Crystal	Space group	Case	Theory	Remark	Result
SiMe3(OH) adsorbed on hydroxylated α-Al2O3(0001), with 15.3 bridging OH per nm²	-	non-dissociative adsorption, θ = 0.73 nm⁻²	ωB97M-V//r²SCAN+rVV10	not checked against measurements	adsorption energy, defined as E(adsorbate/surface) − E(surface) − E(free adsorbate) -0.91 eV
substitutional N on the O site in amorphous Ga-Zn-O (Ga:Zn = 1:1)	-	on a threefold-coordinated O site with Ga neighbors at 1.88, 1.88 and 1.97 Å in the pristine host	DD-PBE0	a learned potential made the glass; not checked against measurements, and a related check on crystals missed; one site in one model	O-vacancy filling reaction energy vs. ½N$_2$ (q$_{empty}$ = 0, q$_{filled}$ = -1, E$_F$ at CBM, favorable below zero) -1.90 eV; O-vacancy filling reaction energy vs. ½N$_2$ (q$_{empty}$ = +2, q$_{filled}$ = -1, E$_F$ at CBM, favorable below zero) -3.91 eV
amorphous InGaZnO$_4$ generated with a cooling rate of 270 K/ps	-	O atom (bonded to 2 In and 2 Ga; 3.47 Å from the defect) at interstitial H (charge -1; as a hydroxyl; nearest metals Ga at 2.4 Å, In at 2.6 Å, In at 2.6 Å, Zn at 3.0 Å and Ga at 3.2 Å)	HSE06 on r²SCAN geometries	such values missed their lab check; a learned potential made the glass; it may ionize in a larger cell; metals trap two of the electrons, and in HSE06 such forms are almost never as stable as charge +1; includes a lasting rearrangement of the glass; the sign means little, as η is near 1	¹⁷O QCC (C_Q) -2.85 MHz
Co3B	Pnma	-	rev-vdW-DF2	-	maximum phonon frequency without LO-TO splitting 625 1/cm; phonon zero-point energy 0.053 eV per atom; vibrational entropy S$_{vib}$(298 K), per mol f.u. 90.2 J/(mol K)
uncovered (110) face of molybdenum	-	Mo atom (in C5MoO5; bonded to 5 C, and to 2 Mo of the surface) of the adsorbed product of the step Mo(CO)6 → Mo(CO)5* + CO*, coverage = 0.89/nm2	RPBE ΔSCF on r²SCAN+rVV10 geometries	not checked against measurements; the product may have lower forms; less sure for a transition metal in a compound	Mo 3d5/2 chemical shift ΔE$_B$ referenced to Mo with 6 C neighbours in hexacarbonylmolybdenum vapour after adding the work function of the surface without the adsorbate -2.47 eV
polar orthorhombic (Pca21) HfO$_2$	-	(101)-oriented film under +2% epitaxial (biaxial) strain, coherent switching in which polar and spacer layers interchange	DFT-PBEsol	the same calculation in r2SCAN+rVV10 missed its lab check; another path to the same state is lower; real films switch at far lower fields	theoretical intrinsic coercivity from the steepest slope of the polarization-reversal path, forward 16.1 MV/cm; homogeneous-switching coercive field from the path's steepest slope, backward 16.0 MV/cm
silver	Fm$\bar{3}$m	freestanding 3.05-nm-thick (110)-oriented thin film, 21 monolayers, 300 K, transport along [001]	PBEsol on rescaled r²SCAN geometries	not checked against measurements	ballistic conductance divided by width (G$_b$/W) 29.8 G₀/nm; ballistic conductance per unit cross-sectional area 0.767 ×10¹⁵ S/m²; Sharvin conductance per unit area relative to the bulk value 0.881; σ/σ$_{bulk}$ (same constant τ) 0.782
cubic diamond (carbon)	-	point defect Be$_{\mathrm{C}}$, charge state -2, free-carrier scattering neglected, defect concentration 1 × 10²⁰ cm⁻³	PBEsol (partly with r²SCAN force constants) + T-matrix and Boltzmann transport	the same calculation in r2SCAN missed its lab check on dopants that give free carriers; from a small supercell, whose images affect the defect strongly	average inverse phonon lifetime due to defects at 4 THz 0.062 ns⁻¹; average inverse phonon lifetime due to defects at 6 THz 0.32 ns⁻¹; average inverse phonon lifetime due to defects at 8 THz 1.1 ns⁻¹; average inverse phonon lifetime due to defects at 12 THz 7.4 ns⁻¹; average inverse phonon lifetime due to defects at 16 THz 53 ns⁻¹; average inverse phonon lifetime due to defects at 24 THz 53 ns⁻¹
thermal ALD of CoSi2 on Si-terminated CoSi2(111) from Co(EtCp)2, then Si2H6	-	doses: 10 Pa for 2 s then 100 Pa for 10 s, with 5 s purges	a mean-field microkinetic model on RPBE//rev-vdW-DF2 (worse than guessing on published processes)	this model missed its lab check; growth from the precursor alone may be false; the model has no sink for the precursor's carbon, so any that stays limits growth; no growth of CoSi2; that may be false, as this functional puts deposition too far uphill	net GPC (Co, 400 °C) 0.00 atoms/nm²; net GPC (Si, 400 °C) 0.00 atoms/nm²
B4 zinc oxide	-	Sn$_{\mathrm{Zn}}$–Vac$_{\mathrm{Zn}}$ pair, charge state 0	DFT-r2SCAN	such values missed their lab check	initial-state shift in O 1s core-electron binding energy (ΔCEBE) from its perfect-crystal value, for a single atom 1.5 Å from the defect center 0.09 eV; initial-state shift in O 1s core-electron binding energy (ΔCEBE) from its perfect-crystal value, for a single atom 1.6 Å from the defect center 0.06 eV; initial-state O 1s core-level binding-energy shift relative to the perfect crystal, averaged over 2 atoms 2.7 Å from the defect center 0.82 eV; initial-state O 1s core-level binding-energy shift relative to the perfect crystal, averaged over 2 atoms 3.1 Å from the defect center -1.23 eV; initial-state shift in O 1s core-electron binding energy (ΔCEBE) from its perfect-crystal value, for a single atom 3.4 Å from the defect center 0.50 eV; initial-state shift in O 1s core-electron binding energy (ΔCEBE) from its perfect-crystal value, for a single atom 4.3 Å from the defect center -0.05 eV
H-covered Si(001)-2×1 with unrebonded SB steps	-	reaction GeH4(g) + H* → GeH3* + H2(g) (exchange with a surface group; the molecule's Ge atom gives one of its own H atoms to the leaving group, and takes the surface's) at a surface Si atom at a step's edge, 4.73 nm² cell	HSE06-D3(BJ)//r²SCAN+rVV10	not checked against measurements	adsorption energy prior to reaction, negative for binding -0.30 eV; energy of the separated products relative to the separated reactants -0.27 eV; energy change from separated reactants to products still adsorbed on the surface -0.32 eV; E$_{des}$ of the gaseous product 0.05 eV
Al$_{0.67}$Sc$_{0.33}$N, layered hexagonal, buckling suppressed by constraint, cation-site dopants Zn (4.17%) and Ti (4.17%)	-	stress-free, Al$_{28}$Sc$_{16}$Ti$_2$Zn$_2$N$_{48}$ SQS supercell, one configuration	DFT (LDA)	not checked against measurements	a lattice parameter 3.418 Å; lattice constant c 4.249 Å
hydrogenated a-SiC containing 42 atom % H (Si$_{40}$C$_{44}$H$_{60}$ supercell)	-	one Ne atom, most favorable site in one cell, center to nearest glass atom 2.41 Å before insertion, shortest contact after insertion 2.45 Å for Ne–H	rev-vdW-DF2 on r²SCAN+rVV10 geometries	not checked against measurements; the glass is a bond-switching model	incorporation energy relative to the isolated gas species (negative if bound) -0.08 eV
reaction Ir(cod)Cp(g) + 5/4 CH3CH(CH3)OH(g) → Ir(s) + 13/8 cod(g) + 5/4 CH3C(CH2)OH(g)	-	cod: 1,5-cyclooctadiene	ωB97M-V with measured sublimation enthalpies	this method missed its lab check	ΔH$_r$ at 298 K 0.74 eV
zinc blende boron phosphide	F$\bar{4}$3m	point defect Be$_{\mathrm{B}}$	DFT-r2SCAN	-	Q$_{Bader}$(Be), q = 0 1.57 e; Q$_{Bader}$(Be), q = -1 1.57 e
gas-phase reaction Ru(CO)4(NCMe) → Ru(CO)4 + MeCN	-	NCMe: acetonitrile	a collision-limit estimate on PBE0-D3(BJ)	not checked against measurements	log10 of an upper bound on the high-pressure rate constant in s⁻¹ at 200 °C 8.3; log10 of an upper bound on the high-pressure rate constant in s⁻¹ at 300 °C 10.0; log10 of an upper bound on the high-pressure rate constant in s⁻¹ at 400 °C 11.2